First-principles data

Pd<sub>10</sub>CdNi [C2/m] | HSE | mean atomic volume: 15.1 Å³ per atom
Sn3SiS4Te4 [P1] | r²SCAN+D3(BJ) | mean atomic volume: 32.3 Å³ per atom